Simulation summary

anatase (TiO2), Ru hopping between interstitial positions, path: the lowest for long-range travel, charge +4 by DFT-r2SCAN (remark: a rival form or path lies close; the supercell may bias an open shell's anisotropy; not checked against measurements) => minimum eigenvalue of ΔPij = Pij(saddle) − ⟨Pij(ground state)⟩, averaged over orientations, P being the elastic dipole tensor (positive for expansion) -10.5 eV, second-largest eigenvalue of the migration dipole tensor P_sad − ⟨Pgs⟩, ground state averaged over its orientations, positive sign for dilation -3.6 eV, largest principal value of the saddle-point elastic dipole tensor relative to the orientationally averaged ground-state dipole tensor (positive for lattice expansion) 3.0 eV
amorphous In-Ga oxide (In:Ga = 1:2), In atom (with a share of the trapped electrons; neighbours O at 2.09, 2.15, 2.16 and 2.45 Å; nearest metal Ga at 2.54 Å; 2.69 Å from the defect) at an O vacancy holding one H (charge -1; as H on metal; the missing O was bonded to 3 In and 1 Ga; nearest metals Ga at 1.8 Å, In at 2.2 Å, In at 2.4 Å, In at 2.7 Å and Ga at 2.8 Å) by LAK ΔSCF on r²SCAN geometries (remark: not checked against measurements; a learned potential made the glass; metals trap two of the electrons, and in HSE06 such forms are almost never as stable as charge +1; includes a lasting rearrangement of the glass; without the cell's charged background, about 0.2 eV higher per unit of positive charge) => In 3d core-level binding energy shift relative to the In average in the defect-free film -0.72 eV
m-HfO2, Al_Hf-Nb_Hf complex, charge -1, spin 1/2, about C1 symmetry, nucleus: Nb with 7 O at 2.02 to 2.25 Å, part of the defect and with the most spin by DFT-HSE06 => net unpaired spin inside the atomic Voronoi polyhedron 0.759 electrons, s contribution to the site's PAW-sphere spin magnetisation 0.005 electrons, local p-channel spin population (PAW-sphere projection) 0.007 electrons, d contribution to the site's PAW-sphere spin magnetisation 0.742 electrons
*SiCl3 → *SiCl2 + *Cl over Rh(100) by rev-vdW-DF2 (remark: not checked against measurements) => reaction energy at infinite separation of the adsorbed species -0.93 eV